DFT results

Cu2GaS2Br (I-4m2), gap: HSE06, wavelength: 589, thickness: 500
functional: PBE with spin-orbit coupling, by independent particles and with the shift to HSE06's gap, where absorption reaches 1 per μm
E(α = 1 μm⁻¹) with SOC: 1.67 eV

tetragonal Pb3Pa2O8 (lead protactinium oxide) (I4/mmm), gap: HSE06, wavelength: 589, thickness: 500
functional: PBE with spin-orbit coupling, by independent particles and with the shift to HSE06's gap, where absorption reaches 1 per μm
remark: by direct transitions alone, 0.30 eV above the indirect gap
E(α = 1 μm⁻¹) with SOC: 3.03 eV